DFT results

Task: estimate the DFT (r2SCAN) result for the 99Ru nuclear gamma resonance (NGR) spectrum of Ti4RuAg [P4/mmm, No. 123].
Answer: isomeric shift of ruthenium referred to Ru metal 0.08 mm/s, eQV_zz(Ru) 0.17 mm/s, electric field gradient Vzz at Ru 2.19 ×10²¹ V/m² and Ru quadrupolar asymmetry parameter ηQ 0.00